First-principles data

According to GGA-PBEsol, Pd3Si4 (space group R-3m, no. 166) (ε_biax = +1.2% in the (0001) plane) has an average DOS within approximately ±0.2 eV of the Fermi level of 0.321 states/eV per atom, a strain-induced change in total energy of 3.308 meV/atom and an avg. in-plane stress (+ = tension) of 2.868 GPa. According to mTASK, Sr2PdPtAu2Al4 (space group Amm2, no. 38) has an average DOS within approximately ±0.2 eV of the Fermi level of 0.436 states/eV per atom. According to GGA-PBEsol, UGe3 (space group Pm-3m) has a C44 of 94.39 GPa, a VRH Poisson's ratio of 0.246, a longitudinal sound speed in the polycrystalline material of 4.644 km s⁻¹, a v_t (polycrystal) of 2.695 km s⁻¹ and a Debye characteristic temperature from elastic data of 341.4 K. According to r²SCAN, InGa6Sb5As2 (space group R3m, no. 160) (ε_biax = +1.5% in the (0001) plane) has a theoretical bandgap of 0.00 eV. According to rVV10, β-acetonitrile (C2H3N) (ε = +4.5% along [010], all other strain components zero) has a strain-induced change in total energy of 1.198 meV/atom and a uniaxial stress (tension positive) of 0.801 GPa. According to EAM (force field), Zr2CoNi (space group Amm2, no. 38) (-1% [001] uniaxial strain) (remark: doubtful: it relaxed to a cell whose proportions differ from the given one's by over 8%) has a strain-induced change in total energy of 0.853 meV/atom and a uniaxial stress (tension positive) of -1.766 GPa. At the GGA-PBEsol level, scheelite-type NaO4I (space group I41/a) (+0.5% biaxial strain in the (001) plane) shows a unit cell dimension a of 5.367 Å, a lattice parameter c of 11.68 Å, a crystallographic density D_x of 4.223 g cm⁻³, a mean nearest-neighbor separation of 1.917 Å, a shortest Na–neighbor distance in the first coordination shell of 2.536 Å and a maximum distance from Na to its first-shell neighbors of 2.548 Å. When unstrained NaO4I (scheelite type, I41/a) is measured, a = 5.32, c = 11.93 Å. When unstrained NaO4I (tetragonal, I41/a) is measured, the density is 4174 kg/m³ (298 K). According to GGA-PBEsol, chalcopyrite CdSiAs2 (space group I-42d, no. 122) (ε_biax = -0.75% in the (100) plane) has a reciprocal of the direction-averaged inverse hole effective mass of 0.108 m0, a strain-induced change in total energy of 0.868 meV/atom and an avg. in-plane stress (+ = tension) of -0.714 GPa. At the PBEsol+DMFT level, PdAgSb4 (space group P4/mmm, no. 123) shows a largest screened d-shell local moment in the paramagnetic phase of 0.000 μ_B, a maximum equal-time d-shell moment of 0.732 μ_B and an effective mass enhancement of 1.005. At the rev-vdW-DF2 level, Al2SeSCl2 (space group Pm, no. 6) (-2.4% [010] uniaxial strain) shows a photon energy at which the absorption coefficient reaches 10 μm⁻¹ of 4.278 eV, a 589 nm reflectivity of 14.58 %, a n(589 nm) of 2.235, a k (589 nm) of 0.000, a n(193 nm) of 2.002 and a k (193 nm) of 1.570. According to HSE, In2Al2BP5 (space group Cm, no. 8) (ε_biax = +1.2% in the (010) plane) has a theoretical direct band gap of 1.577 eV, a strain-induced change in total energy of 3.575 meV/atom and an avg. in-plane stress (+ = tension) of 2.340 GPa. According to HSE, LuSbO4 (space group P2/c, no. 13) has a theoretical direct band gap of 4.162 eV. At the HSE level, PdAuSn6 (space group R-3, no. 148) (in the NiAuSn6 lattice) shows an average DOS within approximately ±0.2 eV of the Fermi level of 0.278 states/eV per atom. According to DD-r2SCANH+SOC, 3R-LaCuO2 (ε_biax = +0.8% in the (10-10) plane) has a theoretical direct band gap of 4.570 eV. At the PET-MAD-S 1.6+D3(BJ) (machine-learned potential) level, MgZnSe2 (space group P-6m2, no. 187) (+2% [0001] uniaxial strain) shows an atomic volume of 23.2 A^3/atom. At the GGA-PBEsol level, Ir3Ni2 (space group R-3m) shows an average DOS within approximately ±0.2 eV of the Fermi level of 1.433 states/eV per atom, a spin polarisation near the Fermi level of -8.18 % and a maximum local spin moment of 0.174 μ_B. At the SCAN+rVV10 level, ZrCoZn5 (space group P4/mmm, no. 123) (remark: doubtful: it includes the strain energy of another functional's geometry) shows a formation energy of -0.13 eV/atom. According to r²SCAN, Ba2ZnMoO6 (space group Fm-3m, no. 225) has an electron band mass of 1.51 m0. At the PBEsol+DMFT level, Zn2Fe3Ge (space group R-3m, no. 166) shows a theoretical bandgap of 0.00 eV. According to vdW-DF, Pt4Cu3Ag2 (space group Imm2, no. 44) has an average DOS within approximately ±0.2 eV of the Fermi level of 0.688 states/eV per atom. At the MGGAC level, Ag2HgSiS4 (space group Pmn2_1, no. 31) (ε_biax = -4.5% in the (001) plane) shows a median ħω of optical transitions of 6.370 eV. According to GGA-PBEsol, AuBe5-type UNi5 (ε_biax = +3% in the (001) plane) (remark: without LO-TO splitting) has a highest-frequency Γ mode without LO–TO splitting of 395 cm^-1. According to PET-OMat-S (machine-learned potential), LaNiGeN (space group P4/nmm) has a C44 of 71.89 GPa, a VRH Poisson's ratio of 0.307, a longitudinal sound speed in the polycrystalline material of 5.195 km s⁻¹, a v_t (polycrystal) of 2.744 km s⁻¹ and a Debye characteristic temperature from elastic data of 360.8 K. At the mTASK level, NaLiRaSnSe4 (space group I-4) (-2.4% biaxial strain in the (001) plane) shows a median ħω of optical transitions of 7.656 eV.